Simulation summary

Lu2GaAlO6 [R3] by MS2 → conduction-band effective mass 0.35 m_0